hexagonal Ru₉Al [P6̄m2], under biaxial strain of -1.5% in the (112̄0) plane by PET-OMat-S (machine-learned potential) → volume 13.5 Å³/atom
tetragonal Cs₂CdZnF₆ [I4/mmm] by DFT-HSE06 → volume 16.7 Å³/atom
trigonal TiSnTaS₆ [P3m1], uniaxially strained by -1% along [112̄0] by optB88-vdW → volume 20.8 Å³/atom
tetragonal IrPd₂ [I4/mmm], at a pressure of 8 GPa by DFT-PBEsol → volume 13.9 Å³/atom